Sn substituting for In, with H added, near the a-HfO2/a-In2O3 interface, z = 3.0 Å into amorphous In2O3, with z = 0 at interface 1 | HISS (remark: one site in one model; a metastable level in HSE06; the glass itself may hold the carrier; the same calculation in HSE06 missed its lab check) | transition level above valence band of amorphous In2O3 (+3/+2): 0.59 eV